Simulation summary

| formula | symmetry | theory | remark | mixing energy relative to HfZr2Se2Te4 and HfZr2S2Te4 in the Cm structure [meV atom⁻¹] |
|---|---|---|---|---|
| HfZr2SeSTe4 | Cm, no. 8 | HSE06+D3(BJ) | doubtful: it includes the strain energy of another functional's geometry | 1.418 |